First-principles data

O_As near the interface of Al2O3 on In0.5Ga0.5As(001) with As termination, distance from interface 1 4.4 Å, within In0.5Ga0.5As, upper (001) face ending in As and adjoining Al2O3 by HSE (remark: one site in one model; one charge is only metastable; this method missed its lab check) -> transition level above valence band of In0.5Ga0.5As (+1/0) 0.68 eV